First-principles data

[RPBE//rev-vdW-DF2] reaction N2* → 2 N* on Si-terminated TiSi(210) (axes b < c < a) (remark: not checked against measurements): reaction energy at infinite separation of the adsorbed species = -1.17 eV
[optB88-vdW//r²SCAN+rVV10] non-crystalline Al2O3 with 7.2 surface OH groups per square nanometer, reaction O-H* + MoOF4 → O-MoOF3* + HF, supercell area of 1.11 nm² (remark: not checked against measurements; one patch of a glass that a learned potential made; other bonds change too; the slab has a lower form): reaction energy before product desorption, relative to the separated reactants = -1.50 eV, ΔEr for non-interacting reactants going to non-interacting products = -1.07 eV, byproduct desorption energy, E_des = 0.43 eV
[RPBE//rev-vdW-DF2] Ru(CO)(ads) → Ru(ads) + CO(ads) on Ru(10-15) (remark: this method puts whole depositions too far uphill): reaction energy at infinite separation of the adsorbed species = 0.27 eV
[RPBE//rev-vdW-DF2] Si3H8* → SiH3SiH2SiH2* + H* on the Ni/Si-terminated NiSi(010) surface (lattice parameters b < a < c) (remark: not checked against measurements; an adsorbate has partly split): reaction energy at infinite separation of the adsorbed species = -0.50 eV
[r²SCAN+rVV10] methylated amorphous SiO2 (a model of SiOCH), with 2.8 Si-CH3 and 1.4 OH per nm², reaction O-H* + CoCp2 → O-Co(C5H5)* + CpH (CoCp2 = bis(cyclopentadienyl)cobalt) at a full inhibitor layer of acetic acid (bound by AcOH + OH* → C2H3O2* + H2O; 0.7 per nm²), 1.45 nm² cell (remark: not checked against measurements; one patch of a glass that a learned potential made; the slab may have a lower form): reaction energy before product desorption, relative to the separated reactants = 0.26 eV, ΔEr for non-interacting reactants going to non-interacting products = 1.50 eV
[RPBE//rev-vdW-DF2] the reaction Ir(EtCp)(cod)* + O* → Ir(EtCp)* + cyclo[CH(O)CH2CH2CHCHCH2CH2CH]* on Ir(111), cod: 1,5-cyclooctadiene (remark: this method puts whole depositions too far uphill): reaction energy at infinite separation of the adsorbed species = -0.67 eV
[r²SCAN+rVV10//rev-vdW-DF2] the reaction CH3C(CH3)N* + O* → CH3C(CH2)N* + OH* on Mo(110) (remark: not checked against measurements): reaction energy at infinite separation of the adsorbed species = 0.41 eV
[optB88-vdW//rev-vdW-DF2] SiIN(CH3)2_ads → SiN(CH3)2_ads + I_ads on silicon-terminated TiSi2(111) with the C54 structure (remark: not checked against measurements): reaction energy at infinite separation of the adsorbed species = 0.17 eV
[rev-vdW-DF2//r²SCAN+rVV10] otherwise clean Si0.25Ge0.75(001)-2×1, reaction Cl* + H* → HCl(g) (recombinative desorption) at the two atoms of one dimer (Si-Cl and Si-H), 2.51 nm² cell (remark: not checked against measurements; one random arrangement of the alloy): reaction energy ΔEr to the isolated products = 2.56 eV
[r²SCAN+rVV10//rev-vdW-DF2] the reaction CH3CH(CH3)NCCHNC(CH3)CH3* → CH3CH(CH3)NCCHN* + CH3CCH3* on Co/Si-terminated CoSi(100) (remark: not checked against measurements; the slab's lower magnetic state isn't used): reaction energy at infinite separation of the adsorbed species = -0.01 eV
[r²SCAN+rVV10] Rh(111) whose terrace holds 1.0 F atoms per nm², etch step *Rh + *F → RhF(g) (the Rh is an adatom, and takes F from the terrace), cell area 0.99 nm² (remark: not checked against measurements; r2SCAN+rVV10's magnetism here may be an artefact): ΔE_rxn (to adsorbed products) = -0.11 eV, reaction energy to the adsorbed product in its lowest form found = -0.50 eV
[rev-vdW-DF2] the reaction SiHCl2* → SiCl2* + H* on Si-terminated NbSi2(10-12) (remark: not checked against measurements): reaction energy at infinite separation of the adsorbed species = -0.21 eV
[RPBE//r²SCAN+rVV10] H-terminated Si(100)-(2×1) with one H per dimer atom, reaction Si-H* + B2H6 → Si-B2H5* + H2 (ligand exchange on a hydrogen-ended surface), surface supercell of 1.18 nm² (remark: not checked against measurements; other bonds change too): energy change on going from the separated reactants to the separated products = 0.34 eV, energy change from separated reactants to products still adsorbed on the surface = 0.36 eV, E_des (product) = -0.02 eV
[rev-vdW-DF2 on r²SCAN+rVV10 geometries] amorphous Si52N56H16 (a model of Si-rich SiN:H at 13 at.% H concentration), reaction Si-H + HF → Si-F + H2 of one molecule with one Si-H bond, at one Si–H bond of length 1.49 Å chosen for an energetically low product, with nearest neighbours 1 H and 3 N for the attacked atom and 1 Si for the leaving atom (remark: the same calculation in r2SCAN+rVV10 missed its lab check on reaction energies; the glass is a bond-switching model): final-state energy relative to the free reactant molecule and pristine glass (by-product in the gas phase, negative if exoergic) = -1.49 eV
[optB88-vdW//rev-vdW-DF2] reaction Mo((CH3)3CN)(N(CH3)2)2* → Mo((CH3)3CN)(N(CH3)2)* + N(CH3)2* on Si-terminated tetragonal MoSi2(112) (remark: this method puts whole depositions too far uphill): reaction energy at infinite separation of the adsorbed species = -0.62 eV
[r²SCAN on r²SCAN+rVV10 geometries] TiO2 in non-crystalline form, reaction Ti-O + NH3 → Ti-NH2 + H-O of one molecule with one Ti-O bond, at one Ti–O–Ti linkage of 138°, 1.79 Å breaking bond selected for a low-energy final state, target Ti bonded to 5 O, leaving O to 2 Ti (remark: the same calculation in r2SCAN+rVV10 missed its lab check on reaction energies; a learned potential made the glass; other bonds change too; the search is unsure in glasses with a metal; the attacked bond doesn't fully break): product-state energy with the free molecule plus empty glass as the zero of energy (negative = more stable) = -0.02 eV
[RPBE//rev-vdW-DF2] the reaction Ta(NH3)Cl* → TaCl* + NH3* on N-terminated ε-TaN(10-11) (remark: this method puts whole depositions too far uphill): reaction energy at infinite separation of the adsorbed species = -0.40 eV
[rev-vdW-DF2] conversion of surface-bound TiCpCl3 and AlI3 into surface-bound TiCpCl2 and AlClI3 on aluminum-terminated Al3Ti(110) (remark: this method puts whole depositions too far uphill; a bond is so stretched that an adsorbate may be little more than its pieces): reaction energy at infinite separation of the adsorbed species = -0.27 eV
[rev-vdW-DF2] the reaction SiBrN(CH3)2* → N(CH3)2* + SiBr* on Si-terminated Mo3Si(110) (remark: not checked against measurements): reaction energy at infinite separation of the adsorbed species = 0.31 eV
[rev-vdW-DF2] AlHCl(ads) → AlCl(ads) + H(ads) on Al-terminated γ-TiAl(110) (remark: this method puts whole depositions too far uphill): reaction energy at infinite separation of the adsorbed species = -0.51 eV
[rev-vdW-DF2] cyclo[CH2CH2CH2CH2CH2](ads) → cyclo[CH2CH2CH2CH2CH](ads) + H(ads) over Al-terminated RuAl (100) (remark: not checked against measurements): reaction energy at infinite separation of the adsorbed species = 0.03 eV
[RPBE//rev-vdW-DF2] reaction Pt(CH3)2(Cp)* → Pt(CH3)2* + (Cp)* on Si-terminated PtSi(011) (axes b < a < c) (remark: this method puts whole depositions too far uphill; a pose with a barely broken bond is lower): reaction energy at infinite separation of the adsorbed species = -1.01 eV
[optB88-vdW//rev-vdW-DF2] reaction CH3NCH* → CH3NC* + H* on Ru/Si-terminated CsCl-type RuSi(110) (remark: not checked against measurements): reaction energy at infinite separation of the adsorbed species = 0.19 eV
[optB88-vdW//rev-vdW-DF2] HCOO(a) → HCO(a) + O(a) on the W(110) facet (remark: not checked against measurements): reaction energy at infinite separation of the adsorbed species = -1.65 eV